DFT results

Calculations on rock salt PbSe (Fm-3m, No. 225) (+0.8% strain applied along the [110] axis) with PET-MAD-S 1.6 (machine-learned potential) (remark: without LO-TO splitting) yield an ω_max(Γ) of 46 cm⁻¹. As measured, unstrained PbSe (NaCl type, Fm-3m) has a zone-centre TO phonon of 44 cm⁻¹ (77 K).
With PET-OMAD-S (machine-learned potential), we obtain for Ag3Hg3Sn2 (Pmm2, No. 25) (remark: without LO-TO splitting) an ω_max(Γ) of 144 cm⁻¹.
Calculations on CaSrTi2O6 (Amm2, No. 38) with DFT (PBEsol) (remark: without LO-TO splitting) yield an ω_max(Γ) of 777 cm⁻¹.
With DFT (PBEsol), we obtain for CdZnSSe (P3m1, No. 156) (in the unit cell of HgZnSSe) (remark: without LO-TO splitting) an ω_max(Γ) of 313 cm⁻¹.